Simulation summary

At the MACE-MPA-0 (machine-learned potential) level, orthorhombic CsCa₂TaO₅ (Immm) shows an E_form of -2.9 eV atom⁻¹.

According to HSE06, BaAg2SnS2Se2 (C2) (+2% biaxial strain in the (001) plane) has a wavenumber of the lowest-lying optical phonon at the Brillouin zone centre (negative if imaginary) of 32.14 cm^-1.

At the HSE06 level, HfTaWMo (Cmm2) (on the lattice of TiTaWMo) shows a near-Fermi-level density of states (DOS, window half-width ≈ 0.2 eV) of 0.699 states/eV per atom and an average Fermi velocity of 5.634 10⁵ m/s.

At the vdW-DF3-opt2 level, tetragonal ordered TiPtNiIn₀.₅Al₀.₅ (P4̄m2) (at 3 GPa) shows a near-Fermi-level density of states (DOS, window half-width ≈ 0.2 eV) of 0.797 states/eV per atom.

At the PBEsol level, tetragonal SrSn₂Bi (P4/mmm) shows a near-Fermi-level density of states (DOS, window half-width ≈ 0.2 eV) of 0.573 states/eV per atom.

According to r2SCAN+rVV10, cubic Ta₃Pd (Pm3̄n) has a near-Fermi-level density of states (DOS, window half-width ≈ 0.2 eV) of 0.991 states/eV per atom.

At the PBEsol level, Sr2ZnSi3 (Cm) shows a K_0 of 52 GPa.

At the PBEsol level, tetragonal NaCa₂AsO (P4/mmm) shows a θ_D from elastic constants of 467.3 K.

At the LAK level, VRh2Ir (P4/mmm) shows an E_form of -0.5 eV atom⁻¹.

At the r²SCAN level, tetragonal Ag₂Ni₃Zn (P4/mmm) shows a crystallographic density D_x of 9.729 g/cc, a mean nearest-neighbour distance of 2.554 Å, a cell length a of 2.755 Å, a length of lattice vector c of 10.28 Å and a mean first-shell distance at the Ni site of 2.666 Å.

According to r²SCAN, orthorhombic LaInSe₂ (Pmn2₁) has a directionally averaged hole effective mass (harmonic mean) of 0.320 mₑ.

At the r²SCAN level, inverse spinel Zn2SnO4 (Imma) shows a crystallographic density D_x of 6.420 g/cc, a mean nearest-neighbour distance of 2.016 Å, a cell length a of 5.996 Å, a b-axis lattice constant of 6.236 Å, a length of lattice vector c of 8.674 Å and a mean first-shell distance at the Zn site of 2.070 Å. In experiments on Zn2SnO4 (spinel, Fd-3m), the density is 6.393 g/cm³ (X-ray density).

According to PBEsol, stannite copper cadmium germanium sulfide has a θ_D from elastic constants of 311.6 K.

According to DD-RSH-CAM, 8H-zinc sulphide has a calculated smallest direct gap of 4.074 eV. When it is measured, the band gap is 3.83 eV (8H).

At the vdW-DF3-opt2 level, Rb2SeF4Br2 (I4/mmm) shows a calculated smallest direct gap of 1.985 eV.

At the r²SCAN level, rhombohedral AuLaO₂ (R3̄m) shows an atomic volume of 19 Å³ per atom.

According to HSE06, orthorhombic VB₄ (Immm) has a wavenumber of the lowest-lying optical phonon at the Brillouin zone centre (negative if imaginary) of 424.2 cm^-1.

According to optPBE-vdW, tetragonal SrPt₂ZnGa (I4̄m2) has a near-Fermi-level density of states (DOS, window half-width ≈ 0.2 eV) of 0.437 states/eV per atom.

At the r²SCAN level, trigonal SrTa₂S₆ (P3̄1m) shows an E_form of -1.4 eV atom⁻¹.

At the r²SCAN level, Y2ZnIn (P4/mmm) (+2.4% uniaxial strain along [001], other dimensions held) (remark: without LO-TO splitting) shows a top zone-centre optical mode of 146 cm^-1.

According to r²SCAN, trigonal Ti₂TaMo₃ (P3m1) has a near-Fermi-level density of states (DOS, window half-width ≈ 0.2 eV) of 1.043 states/eV per atom, a Drude ħω_p (rms average over x, y and z) of 5.033 eV, an intraband plasma frequency ω_p (E ∥ ab) of 4.901 eV, a Drude plasma frequency for light polarized along c of 5.287 eV, a directionally averaged resistivity–mean free path product of 8.419 10⁻¹⁶ Ω m² and a ρ_0λ within the basal plane of 8.520 10⁻¹⁶ Ω m².

According to r2SCAN+D3(BJ)+SOC, tetragonal ZrPt₂ (I4/mmm) has a near-Fermi-level density of states (DOS, window half-width ≈ 0.2 eV) of 0.586 states/eV per atom and an average Fermi velocity of 3.394 10⁵ m/s.

According to optB88-vdW, VTa2Nb2 (C2/m) (remark: doubtful: it includes the strain energy of another functional's geometry) has an E_form of 0.0 eV atom⁻¹.

At the PBEsol level, CuPS (Pnma) (remark: without LO-TO splitting) shows a top zone-centre optical mode of 471 cm^-1.